Calculated properties

threefold-coordinated Si atom (O_3≡Si•) near the interface of SiO2 on polar 4H-SiC faces, 4.6 Å into the amorphous SiO2 from interface 1, the Si face, (0001), of 4H-SiC against SiO2, total charge 0, reaction: Si• + NH3 → Si-NH2 + H
functional: LC-ωPBE
remark: one path at one site in one model; the bonds that change differ from those named; not checked against measurements
activation energy of the reverse reaction: 0.80 eV

SiO2(0001) (α-quartz) with a surface hydroxyl density of 9.7 nm⁻² in the form of geminal silanols, etch step (*O)2SiF2 + HF(g) + HF(g) → (*O)SiF3 + *OH + HF(g) (HF breaking the Si-O back bond, with a second HF as the proton's relay), A = 1.44 nm² per surface cell
functional: rev-vdW-DF2//r2SCAN+rVV10
remark: r2SCAN+rVV10 missed its lab check on barriers; a higher saddle may lie on the way; the saddle covers only a later part of the step; the saddle covers only part of the step
activation energy of the reverse reaction, measured from the adsorbed products: 0.62 eV

threefold-coordinated N with a dangling bond (bonded to two Si and one Ga) near Si3N4/GaN interfaces on polar GaN faces, 1.1 Å into the amorphous Si3N4 from interface 1, the Ga face, (0001), of GaN against Si3N4, total charge 0, reaction: N• + H2 → N-H + H
functional: HSE06 hybrid DFT
remark: one path at one site in one model; the released atom ends up bonded, not free; an end point may not be fully relaxed; more than one step, with one saddle converged; the path dips below its end; the products have a lower arrangement; not checked against measurements
activation energy of the reverse reaction: 1.24 eV

β-Si3N4(0001) with surface group densities of 6.0 nm⁻² for NH2 and 6.0 nm⁻² for NH, etch step (*N)SnF3 + HCl(g) → *NH + SnClF3(g) (HCl breaking the last Sn-N back bond; once the site has reacted with 2 HF; Sn in place of the reacting Si atom; the site also has a dative bond to *NH; the site also has a dative bond to *NH2), 1.50 nm² slab model
functional: r2SCAN+rVV10
remark: this method missed its lab check on barriers; a higher saddle may lie on the way; the saddle covers only a later part of the step; the saddle covers only part of the step
activation energy of the reverse reaction starting from the adsorbed products: 1.43 eV

otherwise H-covered Si(001)-2×1, with one As atom just under the site, reaction Cl* + H* → HCl(g) (recombinative desorption) at neighbouring atoms of two dimers in one row (Si-Cl and Si-H), 2.36 nm² cell
functional: HSE06-D3(BJ)//r2SCAN+rVV10
remark: r2SCAN+rVV10 missed its lab check on barriers
reverse reaction barrier relative to the adsorbed product state: 0.16 eV

a regular O atom near the interface of amorphous HfO2 on amorphous In2O3, 6.5 Å into the amorphous In2O3 from interface 1, total charge +1, reaction: O-H → H on another O, sought towards the channel's middle
functional: HISS
remark: one path at one site in one model; the products have a lower arrangement; not checked against measurements
activation energy of the reverse reaction: 0.47 eV

SiO2 on Si0.75Ge0.25(110) strained to Si, Si dangling bond (backed by three Si, a centre of the Pb family) near the interface, 0.9 Å into the Si0.75Ge0.25 from interface 1, total charge 0, reaction: Si• + H2O → Si-OH + H
functional: r2SCAN meta-GGA
remark: one path at one site in one model; the bonds that change differ from those named; the released atom ends up bonded, not free; not checked against measurements
activation energy of the reverse reaction: 0.77 eV

bare 4H-SiC(11-20), etch step CH3F(g) → CH3 (on 1 Si) + F (on 1 Si) (CH3F breaking its C-F bond), 1.07 nm² cell
functional: RPBE//r2SCAN+rVV10
remark: not checked against measurements; a lower path may exist; a spin crossing wasn't calculated; its electronic state is in doubt
E_a,rev: 2.70 eV

a regular Zn-O bond near the interface of amorphous HfO2 on amorphous InGaZnO4, 0.4 Å into the amorphous HfO2 from interface 1, total charge 0, reaction: Zn-O + H2 → Zn-H + H-O
functional: HSE06 hybrid DFT
remark: one path at one site in one model; the products have a lower arrangement; not checked against measurements
activation energy of the reverse reaction: 0.43 eV

bare Ge(100), with buckled dimers (p(2×2)), reaction HfCl3* → HfCl2* + Cl* (further dissociation; following HfCl4 → HfCl3* + Cl*; the grafted Hf is bonded to two Ge of the surface), 1.28 nm² cell
functional: HSE06-D3(BJ)//r2SCAN+rVV10
remark: not checked against measurements; other bonds change too
reverse reaction barrier: 1.42 eV

GaN(10-10) surface with one OH on every surface Ga atom and one H on every surface N atom, etch step *Ga + *OH + HBr(g) → *Ga-Br + H2O(g) (HBr turning OH into H2O), 0.99 nm² slab model
functional: RPBE//r2SCAN+rVV10
remark: not checked against measurements; a higher saddle may lie on the way; the saddle covers only a later part of the step; the saddle covers only part of the step
activation energy of the reverse reaction starting from the adsorbed products: 0.77 eV

N vacancy in the near-interface region of Si3N4 on polar-face Al0.25Ga0.75N, 3.9 Å into the Al0.25Ga0.75N from interface 1, the metal face, (0001), of Al0.25Ga0.75N against Si3N4, total charge +2, reaction: H in the N vacancy → the vacancy + H on a nearby anion
functional: r2SCAN meta-GGA
remark: one path at one site in one model; the products have a lower arrangement; not checked against measurements
activation energy of the reverse reaction: 0.76 eV
energy of reaction (final minus initial state): 1.44 eV